DFT results

- copper indium telluride in I-42d, W atom occupying an In lattice site (W_In), 10% W: DFT-r2SCAN M_tot per cell 1 μ_B, highest spin moment of any atom 0.717 μ_B
- TmAl3B4O12 in R32, neutral B vacancy (V_B) (site 1 of 2), 40-atom cell: DFT-r2SCAN (remark: doubtful: the cell isn't fully relaxed) M_tot per cell 7 μ_B, highest spin moment of any atom 1.966 μ_B
- CsKAgSb in P21/m, neutral native Sb interstitial (Sb_i), 32-atom cell: DFT-PBEsol M_tot per cell 0.999 μ_B, highest spin moment of any atom 0.188 μ_B
- In2GaN3 in R3, neutral In vacancy (V_In) (site 1 of 2), 24-atom cell: DFT (LDA) M_tot per cell 2.925 μ_B, highest spin moment of any atom 0.252 μ_B
- Ba2MgH6 in Fm-3m, Sb atom occupying a Mg lattice site (Sb_Mg), 1 in 8: SCAN+rVV10 M_tot per cell 1 μ_B, highest spin moment of any atom 0.113 μ_B
- K2FeC4O4 in Fddd, Mn atom occupying a Fe lattice site (Mn_Fe), 1 in 4: DFT-r2SCAN M_tot per cell 1 μ_B, highest spin moment of any atom 0.153 μ_B
- Ba2Sc2O5 in Ima2, neutral Sc vacancy (V_Sc) (4-fold site), 36-atom cell: DFT-PBEsol M_tot per cell 3 μ_B, highest spin moment of any atom 0.564 μ_B
- strontium orthostannate in P42/ncm, vanadium atom occupying a Sn lattice site, 1 in 4: r2SCAN+rVV10 M_tot per cell 1 μ_B, highest spin moment of any atom 0.847 μ_B
- CaMn2As2 in P-3m1, P substituting for As, 1 in 12: DFT-r2SCAN M_tot per cell 0.000 μ_B, highest spin moment of any atom 4.176 μ_B
- Sc3In3Ga2N8 in P2/m, neutral Sc vacancy (site 2 of 2), 32-atom cell: DFT-r2SCAN (remark: doubtful: the moment doesn't fit the electron count, so bands are partly filled on this k-mesh) M_tot per cell 2.827 μ_B, highest spin moment of any atom 0.258 μ_B
- thiodithiazyl dichloride, Br atom occupying a S lattice site (Br_S) (site 3 of 3) in a sheet, 1 in 15: SCAN+rVV10 M_tot per cell 1 μ_B, highest spin moment of any atom 0.305 μ_B
- P2WO8, Si atom occupying a P lattice site (Si_P) in a sheet, 1 in 6: DFT-HSE06 M_tot per cell 1 μ_B
- perovskite yttrium scandate, Fe atom occupying a Sc lattice site (Fe_Sc), 12.5% Fe: DFT-r2SCAN (remark: doubtful: two programs disagree under PBEsol) M_tot per cell 5 μ_B, highest spin moment of any atom 4.056 μ_B
- K3NO3 in I4cm, Sr atom occupying a K lattice site (Sr_K) (6-fold site), 16.7% Sr: WC M_tot per cell 1 μ_B, highest spin moment of any atom 0.156 μ_B
- Cs2TiP2 in Ibam, neutral H interstitial, 30-atom cell: DFT (LDA) M_tot per cell 1 μ_B, highest spin moment of any atom 0.531 μ_B
- LiAc2FeO6 in Fm-3m, neutral Li-on-Fe antisite (Li_Fe), 40-atom cell: DFT-PBEsol (remark: not the ground state) M_tot per cell 5 μ_B, highest spin moment of any atom 2.207 μ_B